Relaxed structures from a DFT study of these cases, among others:
- the reaction O(surface) + 2 HCl(g) → 2 Cl(surface) + H2O(g) on initially bare bixbyite In2O3(111), after replacing 0.6 O per nm² by 2 Cl each
- the reaction O(surface) + Cl2(g) → 2 Cl(surface) + 1/2 O2(g) on initially bare bixbyite In2O3(111), after replacing 0.6 O per nm² by 2 Cl each
- the reaction O(surface) + 2 HCl(g) → 2 Cl(surface) + H2O(g) on initially bare bixbyite In2O3(111), after replacing 1.7 O per nm² by 2 Cl each
- the reaction O(surface) + Cl2(g) → 2 Cl(surface) + 1/2 O2(g) on initially bare bixbyite In2O3(111), after replacing 1.7 O per nm² by 2 Cl each
- the removal of one surface atom as InCl3(g) on initially bare bixbyite In2O3(111), after replacing 1.7 O per nm² by 2 Cl each
- the reaction O(surface) + 2 HCl(g) → 2 Cl(surface) + H2O(g) on initially bare bixbyite In2O3(111), after replacing 3.4 O per nm² by 2 Cl each
- the reaction O(surface) + Cl2(g) → 2 Cl(surface) + 1/2 O2(g) on initially bare bixbyite In2O3(111), after replacing 3.4 O per nm² by 2 Cl each
- the removal of one surface atom as InCl3(g) on initially bare bixbyite In2O3(111), after replacing 3.4 O per nm² by 2 Cl each

They can include metastable forms and reference structures, such as a clean host or a free molecule. Learned potentials proposed many of the starting structures, and made any amorphous part.

The surface at one coverage (Cl2In48O71), relaxed in r2SCAN+rVV10 with the first 40 atoms held:
121
Lattice="14.3236 0 0 -7.1618 12.4046 0 0 0 27" pbc="T T F"
O -0.072 6.263 2
O 1.769 9.211 2
O -1.705 9.331 2
O 3.417 6.011 2.369
O -3.668 6.436 2.37
O 0.243 12.359 2.369
O 10.505 0.03 2.508
O 8.788 2.981 2.468
O 1.933 3.287 2.508
O 5.347 3.3 2.468
O 7.343 6.12 2.468
O 9.039 9.083 2.508
In -0.003 8.268 2.784
In 6.966 1.944 2.857
In 9.152 5.06 2.857
In 5.36 5.396 2.857
In -1.804 5.543 2.966
In 3.259 8.071 2.965
In -1.463 11.191 2.966
In 10.611 2.016 3.104
In 3.6 2.203 3.105
In 1.517 5.307 3.093
In 7.267 8.181 3.105
In -3.327 8.433 3.094
In 1.802 11.065 3.093
In 0.326 2.225 3.333
In -5.4 11.005 3.333
In 5.066 11.575 3.333
O 1.904 0.682 3.372
O 12.775 1.308 3.37
O 6.798 10.41 3.373
O 5.116 0.781 3.595
O 11.085 4.04 3.595
O 5.277 7.579 3.595
O -0.346 4.232 3.854
O 3.665 9.989 3.854
O -3.326 10.585 3.854
O 1.596 7.308 4.069
O -1.633 7.364 4.07
O 0.03 10.133 4.069
O 7.205 2.216 4.946
O 8.806 5.175 4.945
O 5.45 5.049 4.951
O 10.527 1.816 5.232
O 3.475 2.385 5.229
O 7.486 8.212 5.236
O 1.981 11.64 5.349
O 1.925 4.868 5.376
O -3.923 8.29 5.353
O 0.281 1.967 5.481
O -5.607 11.138 5.478
O 5.285 11.676 5.475
In 5.601 7.108 5.735
In 2.055 0.832 5.794
In 5.36 1.276 5.775
In 10.533 3.987 5.754
In 6.851 10.22 5.814
In 12.559 1.33 5.911
In -0.008 4.125 5.982
In 7.158 4.148 5.964
In -3.58 10.328 5.964
In 3.573 10.358 5.98
In 8.688 1.16 6.129
In 1.741 6.925 6.125
In -2.05 7.439 6.112
In 0.302 10.46 6.129
In 3.789 4.278 6.186
In 8.974 6.977 6.183
O -1.591 9.521 6.449
O -0.31 6.276 6.48
O 1.935 9.007 6.505
O 5.183 9.017 6.55
O -1.939 3.358 6.631
O -3.264 12.371 6.564
O 6.825 0.062 6.733
O 10.861 5.878 6.708
O 3.806 6.451 6.712
O 5.508 3.125 6.977
O 8.862 3.284 6.959
O 7.096 6.084 6.979
O 1.663 0.949 7.843
O 7.049 10.569 7.913
O 12.646 0.851 8.004
O 0.335 4.038 8.101
O -3.845 10.091 8.079
O 3.623 10.692 8.148
O 9.054 0.785 8.163
O 3.237 4.225 8.344
O 9.206 7.501 8.334
O 0.342 10.218 8.426
In -0.329 6.047 8.618
O 1.541 6.975 8.587
O -1.914 7.584 8.572
In -1.765 9.668 8.588
In 2.095 9.144 8.668
In 5.356 9.448 8.729
In 10.727 6.078 8.839
In 3.683 6.232 8.839
In -3.776 12.255 8.83
In 7.186 0.03 8.948
In -1.551 2.954 8.891
In 0.092 0.064 9.05
In 1.815 2.757 8.982
In 8.627 9.494 8.966
In 10.848 0.215 9.096
In 8.938 2.902 9.053
In 5.196 3.193 9.083
In 7.36 6.303 9.079
O -1.937 4.984 9.445
O 3.808 8.212 9.438
O -1.844 11.583 9.41
O 6.995 2.15 9.457
O 8.983 4.991 9.482
O 5.529 5.286 9.464
O 3.67 1.842 9.573
O 10.867 2.288 9.604
O 6.93 8.302 9.551
O 0.079 2.008 9.927
O -5.445 11.372 9.889
Cl 5.428 11.378 10.652
Cl 1.81 11.72 10.791

The surface at one coverage (Cl6In48O69), relaxed in r2SCAN+rVV10 with the first 40 atoms held:
123
Lattice="14.3236 0 0 -7.1618 12.4046 0 0 0 27" pbc="T T F"
O -0.072 6.263 2
O 1.769 9.211 2
O -1.705 9.331 2
O 3.417 6.011 2.369
O -3.668 6.436 2.37
O 0.243 12.359 2.369
O 10.505 0.03 2.508
O 8.788 2.981 2.468
O 1.933 3.287 2.508
O 5.347 3.3 2.468
O 7.343 6.12 2.468
O 9.039 9.083 2.508
In -0.003 8.268 2.784
In 6.966 1.944 2.857
In 9.152 5.06 2.857
In 5.36 5.396 2.857
In -1.804 5.543 2.966
In 3.259 8.071 2.965
In -1.463 11.191 2.966
In 10.611 2.016 3.104
In 3.6 2.203 3.105
In 1.517 5.307 3.093
In 7.267 8.181 3.105
In -3.327 8.433 3.094
In 1.802 11.065 3.093
In 0.326 2.225 3.333
In -5.4 11.005 3.333
In 5.066 11.575 3.333
O 1.904 0.682 3.372
O 12.775 1.308 3.37
O 6.798 10.41 3.373
O 5.116 0.781 3.595
O 11.085 4.04 3.595
O 5.277 7.579 3.595
O -0.346 4.232 3.854
O 3.665 9.989 3.854
O -3.326 10.585 3.854
O 1.596 7.308 4.069
O -1.633 7.364 4.07
O 0.03 10.133 4.069
O 7.227 2.204 4.925
O 5.454 5.039 4.925
O 8.796 5.157 4.925
O 10.533 1.816 5.225
O 3.465 2.371 5.225
O 7.48 8.214 5.226
O 1.926 4.861 5.341
O -3.918 8.302 5.341
O 1.984 11.643 5.341
O 0.284 1.956 5.501
O -5.612 11.176 5.501
O 5.32 11.673 5.501
In 5.375 1.279 5.749
In 10.523 4.016 5.749
In 5.579 7.106 5.749
In 2.042 0.864 5.852
In 12.549 1.337 5.853
In 7.159 4.133 5.946
In 6.886 10.2 5.852
In 0.021 4.117 5.981
In -3.609 10.324 5.982
In 3.581 10.364 5.982
In 8.691 1.155 6.113
In 3.814 4.296 6.113
In 1.749 6.924 6.131
In 8.973 6.949 6.113
In -2.042 7.423 6.132
In 0.285 10.457 6.131
O -0.308 6.203 6.475
O 1.938 9.036 6.475
O -1.638 9.566 6.475
O 3.88 0.002 6.576
O 12.377 3.36 6.576
O 5.22 9.04 6.575
O 6.816 0.058 6.726
O 10.86 5.874 6.726
O 3.801 6.468 6.726
O 5.555 3.085 6.937
O 8.869 3.268 6.937
O 7.054 6.047 6.937
O 12.666 0.935 8.012
O 1.635 0.964 8.011
O 7.176 10.502 8.011
O 9.064 0.772 8.138
O 3.296 4.164 8.138
O 9.118 7.463 8.138
O 0.264 3.878 8.152
O -3.938 10.232 8.152
O 3.666 10.694 8.152
O 1.509 6.998 8.435
O -1.858 7.595 8.435
O 0.342 10.212 8.435
In -0.305 6.02 8.635
In 2.096 9.13 8.635
In -1.799 9.654 8.635
In -1.734 3.075 8.751
In 5.361 9.366 8.751
In -3.635 12.364 8.751
In 7.22 0.017 8.939
In 3.564 6.139 8.938
In 10.694 6.244 8.938
In 7.159 12.403 8.908
In 8.913 2.929 9.034
In 5.24 3.217 9.034
In 7.325 6.254 9.034
In 10.817 0.204 9.111
In 1.928 2.93 9.111
In 8.733 9.266 9.111
O 7.004 2.132 9.44
O -1.97 5.044 9.416
O 8.971 5 9.44
O 5.503 5.269 9.44
O 3.774 8.176 9.416
O -1.811 11.585 9.416
O 3.722 1.874 9.585
O 10.835 2.286 9.585
O 6.921 8.24 9.585
Cl -0.038 2.014 10.618
Cl -5.402 11.426 10.618
Cl 5.431 11.365 10.618
Cl 2.115 4.926 10.81
Cl -3.954 8.107 10.809
Cl 1.833 11.772 10.81

The surface at one coverage (Cl12In48O66), relaxed in r2SCAN+rVV10 with the first 40 atoms held:
126
Lattice="14.3236 0 0 -7.1618 12.4046 0 0 0 27" pbc="T T F"
O -0.072 6.263 2
O 1.769 9.211 2
O -1.705 9.331 2
O 3.417 6.011 2.369
O -3.668 6.436 2.37
O 0.243 12.359 2.369
O 10.505 0.03 2.508
O 8.788 2.981 2.468
O 1.933 3.287 2.508
O 5.347 3.3 2.468
O 7.343 6.12 2.468
O 9.039 9.083 2.508
In -0.003 8.268 2.784
In 6.966 1.944 2.857
In 9.152 5.06 2.857
In 5.36 5.396 2.857
In -1.804 5.543 2.966
In 3.259 8.071 2.965
In -1.463 11.191 2.966
In 10.611 2.016 3.104
In 3.6 2.203 3.105
In 1.517 5.307 3.093
In 7.267 8.181 3.105
In -3.327 8.433 3.094
In 1.802 11.065 3.093
In 0.326 2.225 3.333
In -5.4 11.005 3.333
In 5.066 11.575 3.333
O 1.904 0.682 3.372
O 12.775 1.308 3.37
O 6.798 10.41 3.373
O 5.116 0.781 3.595
O 11.085 4.04 3.595
O 5.277 7.579 3.595
O -0.346 4.232 3.854
O 3.665 9.989 3.854
O -3.326 10.585 3.854
O 1.596 7.308 4.069
O -1.633 7.364 4.07
O 0.03 10.133 4.069
O 7.224 2.235 4.917
O 5.476 5.064 4.923
O 8.839 5.194 4.915
O 10.57 1.845 5.225
O 3.493 2.387 5.247
O 7.458 8.199 5.237
O 2.004 11.662 5.285
O 1.924 4.846 5.381
O -3.912 8.274 5.353
O 0.283 1.996 5.509
O -5.65 11.157 5.523
O 5.294 11.687 5.502
In 10.527 4.034 5.748
In 2.033 0.876 5.826
In 12.57 1.34 5.829
In 5.597 7.101 5.817
In 6.854 10.192 5.834
In 5.336 1.284 5.87
In 7.195 4.142 5.887
In 0.014 4.179 5.992
In -3.546 10.281 5.973
In 3.526 10.371 5.973
In 8.714 1.171 6.06
In 3.838 4.289 6.135
In 1.772 6.988 6.112
In 8.949 6.981 6.138
In -2.027 7.38 6.132
In 0.242 10.495 6.104
O -3.376 12.321 6.45
O 5.143 9.079 6.478
O -1.584 9.465 6.522
O 6.878 0.087 6.588
O -1.933 3.391 6.612
O -0.245 6.255 6.565
O 3.777 6.405 6.645
O 1.854 9.112 6.559
O 10.782 5.882 6.809
O 5.603 3.206 6.949
O 8.899 3.283 6.919
O 7.139 5.988 6.947
O 12.778 0.881 7.986
O 1.741 1.24 8.014
O 7.119 10.353 8.037
O 9.111 0.771 8.074
O 0.187 4.06 8.221
O 8.916 7.686 8.21
O -3.66 10.16 8.153
O 3.602 10.599 8.202
O 3.479 4.124 8.32
O 1.76 7.116 8.328
O -1.927 7.405 8.359
O 0.178 10.478 8.374
O 5.141 0.932 8.471
O 5.431 7.306 8.636
In -1.634 2.951 8.713
In 5.319 9.378 8.686
In -3.732 12.287 8.745
In 7.154 0.197 8.846
In -0.109 6.225 8.788
In 1.858 9.309 8.773
In -1.704 9.462 8.773
In 3.635 6.231 8.85
In 10.566 6.427 8.928
In -7.019 12.366 8.906
In 5.31 2.92 9.029
In 9.018 3.028 9.002
In 7.31 6.402 9.017
In 10.815 0.183 9.105
In 1.831 3.105 9.173
In -5.398 9.532 9.237
O 8.975 5.128 9.404
O 10.905 2.3 9.515
O 7.221 2.233 9.568
O -5.37 11.527 9.837
Cl -1.968 5.033 10.274
Cl 5.673 4.971 10.499
Cl -0.019 8.235 10.519
Cl 3.461 8.507 10.541
Cl -0.064 2.026 10.628
Cl -1.902 11.21 10.584
Cl 5.463 11.447 10.575
Cl 1.81 5.215 10.694
Cl 1.836 11.793 10.746
Cl 3.471 2.063 10.782
Cl -3.728 8.2 10.794
Cl 7.197 8.446 10.771

The surface at one coverage (Cl12In48O66), relaxed in r2SCAN+rVV10 with the first 40 atoms held:
126
Lattice="14.3236 0 0 -7.1618 12.4046 0 0 0 27" pbc="T T F"
O -0.072 6.263 2
O 1.769 9.211 2
O -1.705 9.331 2
O 3.417 6.011 2.369
O -3.668 6.436 2.37
O 0.243 12.359 2.369
O 10.505 0.03 2.508
O 8.788 2.981 2.468
O 1.933 3.287 2.508
O 5.347 3.3 2.468
O 7.343 6.12 2.468
O 9.039 9.083 2.508
In -0.003 8.268 2.784
In 6.966 1.944 2.857
In 9.152 5.06 2.857
In 5.36 5.396 2.857
In -1.804 5.543 2.966
In 3.259 8.071 2.965
In -1.463 11.191 2.966
In 10.611 2.016 3.104
In 3.6 2.203 3.105
In 1.517 5.307 3.093
In 7.267 8.181 3.105
In -3.327 8.433 3.094
In 1.802 11.065 3.093
In 0.326 2.225 3.333
In -5.4 11.005 3.333
In 5.066 11.575 3.333
O 1.904 0.682 3.372
O 12.775 1.308 3.37
O 6.798 10.41 3.373
O 5.116 0.781 3.595
O 11.085 4.04 3.595
O 5.277 7.579 3.595
O -0.346 4.232 3.854
O 3.665 9.989 3.854
O -3.326 10.585 3.854
O 1.596 7.308 4.069
O -1.633 7.364 4.07
O 0.03 10.133 4.069
O 5.449 5.018 4.917
O 7.279 2.225 4.979
O 8.793 5.082 4.963
O 3.48 2.371 5.229
O 7.489 8.202 5.231
O 10.465 1.888 5.267
O 1.937 4.856 5.314
O -3.941 8.289 5.322
O 1.988 11.591 5.3
O 0.273 1.965 5.495
O -5.616 11.156 5.482
O 5.292 11.682 5.502
In 10.618 4.061 5.72
In 5.602 7.125 5.722
In 2.026 0.843 5.825
In 5.37 1.267 5.759
In 12.531 1.336 5.88
In 7.099 4.152 5.941
In 6.88 10.223 5.879
In 0.023 4.161 5.984
In -3.598 10.312 5.978
In 3.561 10.314 6.009
In 8.688 1.038 6.125
In 3.791 4.286 6.119
In 1.751 6.92 6.12
In 8.976 6.939 6.137
In -2.033 7.442 6.113
In 0.276 10.39 6.131
O -0.301 6.238 6.484
O 1.946 9.001 6.526
O -1.663 9.566 6.487
O -3.291 12.401 6.548
O -1.915 3.355 6.591
O 5.241 9.034 6.579
O 6.804 0.042 6.699
O 10.844 5.895 6.707
O 3.851 6.442 6.651
O 5.549 3.078 6.991
O 7.037 6.052 6.966
Cl 8.932 3.465 7.63
O 1.595 0.902 7.933
O 12.531 0.965 8.038
O 7.138 10.575 8.027
O 9.067 0.556 8.088
O 0.317 3.986 8.111
O -3.974 10.217 8.108
O 3.252 4.189 8.192
O 9.081 7.388 8.213
O 3.664 10.631 8.159
O 1.653 6.851 8.324
O -1.922 7.569 8.297
O 0.309 10.168 8.317
In -0.272 6.143 8.719
In -1.796 9.575 8.743
In -3.647 12.312 8.719
In -1.556 3.071 8.779
In 3.638 6.21 8.799
In 1.987 9.034 8.797
In 5.336 9.423 8.768
In -3.533 6.333 8.943
In 0.115 12.23 8.905
In 14.263 0.086 8.979
In 1.833 2.817 9.014
In 5.075 3.269 9.048
In 10.753 0.089 9.132
In 7.235 6.349 9.063
In 8.722 9.314 9.097
O -1.955 5.037 9.344
O 5.46 5.303 9.444
O 3.79 8.174 9.443
O -1.812 11.549 9.38
O 3.647 1.831 9.512
O 6.912 8.325 9.596
O -0.001 2.016 10.028
Cl 6.937 2.075 10.146
Cl 10.954 2.238 10.39
Cl 8.96 5.254 10.456
Cl 0.1 8.028 10.573
Cl -5.412 11.485 10.601
Cl -3.69 8.425 10.692
Cl 5.449 11.385 10.671
Cl 1.846 11.39 10.755
Cl 1.894 4.366 11.13
In 0.121 2.744 12.002
Cl -1.524 4.23 12.65
Cl 1.079 1.182 13.401

The surface at one coverage (Cl18In48O63), relaxed in r2SCAN+rVV10 with the first 40 atoms held:
129
Lattice="14.3236 0 0 -7.1618 12.4046 0 0 0 27" pbc="T T F"
O -0.072 6.263 2
O 1.769 9.211 2
O -1.705 9.331 2
O 3.417 6.011 2.369
O -3.668 6.436 2.37
O 0.243 12.359 2.369
O 10.505 0.03 2.508
O 8.788 2.981 2.468
O 1.933 3.287 2.508
O 5.347 3.3 2.468
O 7.343 6.12 2.468
O 9.039 9.083 2.508
In -0.003 8.268 2.784
In 6.966 1.944 2.857
In 9.152 5.06 2.857
In 5.36 5.396 2.857
In -1.804 5.543 2.966
In 3.259 8.071 2.965
In -1.463 11.191 2.966
In 10.611 2.016 3.104
In 3.6 2.203 3.105
In 1.517 5.307 3.093
In 7.267 8.181 3.105
In -3.327 8.433 3.094
In 1.802 11.065 3.093
In 0.326 2.225 3.333
In -5.4 11.005 3.333
In 5.066 11.575 3.333
O 1.904 0.682 3.372
O 12.775 1.308 3.37
O 6.798 10.41 3.373
O 5.116 0.781 3.595
O 11.085 4.04 3.595
O 5.277 7.579 3.595
O -0.346 4.232 3.854
O 3.665 9.989 3.854
O -3.326 10.585 3.854
O 1.596 7.308 4.069
O -1.633 7.364 4.07
O 0.03 10.133 4.069
O 7.184 2.181 4.929
O 5.473 5.093 4.943
O 8.725 5.177 4.959
O 3.498 2.379 5.242
O 7.43 8.144 5.243
O 10.507 1.843 5.254
O 1.954 4.858 5.333
O -3.897 8.362 5.253
O 2.012 11.651 5.324
O 0.315 1.944 5.503
O -5.624 11.131 5.514
O 5.324 11.667 5.513
In 5.487 7.145 5.703
In 2.046 0.847 5.824
In 12.556 1.326 5.805
In 5.357 1.278 5.889
In 10.52 3.986 5.877
In 7.123 4.087 5.87
In 6.885 10.178 5.851
In 0.048 4.156 5.969
In 9.054 7.024 6.041
In -3.553 10.31 6.008
In 3.541 10.35 5.98
In 8.691 1.14 6.119
In 1.749 6.945 6.117
In -1.993 7.394 6.105
In 0.263 10.406 6.117
In 3.81 4.28 6.154
O -1.839 3.321 6.44
O 10.857 5.926 6.533
O -0.265 6.201 6.511
O 1.914 9.05 6.531
O -3.345 12.363 6.495
O 6.908 0.025 6.623
O 5.198 9.046 6.568
O -1.64 9.471 6.581
O 3.809 6.406 6.75
O 5.549 3.204 6.999
O 8.711 3.23 6.952
Cl 6.939 6.086 7.554
O 1.638 1.012 8.044
O 9.394 7.678 7.98
O 7.165 10.424 8.032
O 12.511 0.964 8.064
O 3.622 10.664 8.114
O 0.169 3.99 8.204
O 3.248 4.036 8.217
O -3.735 10.348 8.25
O 9.066 0.917 8.278
O 1.609 6.992 8.277
O -1.909 7.325 8.343
O 0.219 10.32 8.323
O 10.824 4.041 8.388
O 5.305 0.992 8.49
In -1.715 3.081 8.658
In 5.295 9.378 8.729
In 3.497 0.031 8.806
In -0.169 6.14 8.804
In 10.658 6.19 8.805
In 1.953 9.147 8.797
In -1.759 9.372 8.829
In -0.021 12.376 8.84
In 3.442 6.16 8.93
In 7.114 12.382 8.865
In 9.105 3.048 9.013
In 4.984 2.962 9.084
In 8.929 9.293 9.132
In 10.742 0.018 9.198
In 1.744 2.994 9.26
O 3.751 8.188 9.395
O 3.343 1.92 10.189
Cl 5.344 5.146 10.211
Cl 8.828 5.22 10.287
Cl 6.95 8.258 10.279
Cl 7.223 2.188 10.427
Cl -1.692 5.122 10.528
Cl 0.087 8.237 10.536
Cl -1.75 11.241 10.537
Cl -0.201 1.955 10.556
Cl 5.427 11.309 10.61
Cl -5.478 11.458 10.579
Cl 10.797 2.005 10.739
Cl 1.836 5.11 10.748
Cl -3.654 8.284 10.719
Cl 1.873 11.27 10.698
In 3.411 1.833 12.415
Cl 5.274 3.159 12.914
Cl 1.418 2.743 13.244
Cl -3.482 12.057 13.22

The surface at one coverage (Cl24In48O60), relaxed in r2SCAN+rVV10 with the first 40 atoms held:
132
Lattice="14.3236 0 0 -7.1618 12.4046 0 0 0 27" pbc="T T F"
O -0.072 6.263 2
O 1.769 9.211 2
O -1.705 9.331 2
O 3.417 6.011 2.369
O -3.668 6.436 2.37
O 0.243 12.359 2.369
O 10.505 0.03 2.508
O 8.788 2.981 2.468
O 1.933 3.287 2.508
O 5.347 3.3 2.468
O 7.343 6.12 2.468
O 9.039 9.083 2.508
In -0.003 8.268 2.784
In 6.966 1.944 2.857
In 9.152 5.06 2.857
In 5.36 5.396 2.857
In -1.804 5.543 2.966
In 3.259 8.071 2.965
In -1.463 11.191 2.966
In 10.611 2.016 3.104
In 3.6 2.203 3.105
In 1.517 5.307 3.093
In 7.267 8.181 3.105
In -3.327 8.433 3.094
In 1.802 11.065 3.093
In 0.326 2.225 3.333
In -5.4 11.005 3.333
In 5.066 11.575 3.333
O 1.904 0.682 3.372
O 12.775 1.308 3.37
O 6.798 10.41 3.373
O 5.116 0.781 3.595
O 11.085 4.04 3.595
O 5.277 7.579 3.595
O -0.346 4.232 3.854
O 3.665 9.989 3.854
O -3.326 10.585 3.854
O 1.596 7.308 4.069
O -1.633 7.364 4.07
O 0.03 10.133 4.069
O 7.267 2.103 4.912
O 5.499 5.09 4.93
O 8.712 5.147 4.972
O 3.418 2.344 5.202
O 7.436 8.142 5.24
O 10.522 1.838 5.258
O 1.963 4.848 5.303
O -3.878 8.341 5.275
O 1.976 11.647 5.372
O 0.305 1.938 5.512
O -5.574 11.125 5.538
O 5.298 11.684 5.5
In 5.498 7.133 5.684
In 2.05 0.833 5.834
In 5.371 1.286 5.798
In 12.562 1.333 5.838
In 7.089 4.018 5.909
In 10.516 3.988 5.883
In 6.891 10.204 5.883
In 0.07 4.138 5.967
In 9.029 7.004 5.994
In -3.481 10.297 6.038
In 3.561 10.342 5.982
In 1.768 6.916 6.106
In -2 7.358 6.102
In 0.304 10.424 6.122
In 8.717 1.145 6.164
In 3.834 4.219 6.168
O -1.847 3.344 6.463
O -0.263 6.19 6.52
O 1.948 9.023 6.508
O 5.194 9.028 6.53
O -1.513 9.399 6.5
O 3.878 0.015 6.616
O 10.773 5.948 6.641
O 3.809 6.425 6.681
O 6.87 0.102 6.873
O 5.497 3.071 6.866
O 8.742 3.231 6.968
Cl 6.831 6.006 7.604
O 1.632 1.001 8.033
O 6.877 10.593 7.967
O 12.586 0.999 8.134
O 3.019 4.249 8.093
O 3.611 10.648 8.143
O 0.15 3.998 8.228
Cl 9.114 8.062 8.235
O -3.393 10.286 8.188
O 9.264 0.917 8.269
O 1.625 6.985 8.316
O 0.341 10.283 8.32
O -1.936 7.312 8.362
O 10.85 4.039 8.471
In -1.69 3.072 8.707
In 2.046 9.095 8.748
In 5.343 9.396 8.705
In -0.172 6.138 8.759
In 3.519 6.134 8.82
In -1.614 9.379 8.762
In -3.784 12.199 8.77
In 10.703 6.135 8.909
In 9.114 3.029 9.033
In 0.305 12.3 8.954
In 7.179 12.348 8.99
In 1.827 2.973 9.097
In 10.899 0.022 9.215
O 3.848 8.14 9.339
Cl 7.055 2.122 10.061
Cl 3.771 1.826 10.168
Cl 8.787 5.215 10.285
Cl 5.297 5.122 10.357
Cl -1.647 11.472 10.402
Cl 0.069 8.284 10.527
Cl -5.41 11.353 10.519
Cl 0.007 2.008 10.629
Cl -1.592 5.129 10.575
Cl 6.861 8.278 10.61
Cl 5.444 11.342 10.718
Cl 10.846 2.028 10.781
Cl 1.942 11.312 10.754
Cl 1.921 5.048 10.917
Cl -3.502 8.112 10.916
In 4.104 5.326 12.481
Cl 3.598 7.679 12.61
In 6.212 8.34 12.958
In -3.643 7.536 13.29
Cl 10.337 5.263 13.571
Cl 6.358 5.985 13.624
Cl 3.593 3.496 13.774
Cl 8.61 8.79 13.814
Cl 5.47 10.217 14.091
Cl -1.932 8.69 14.33
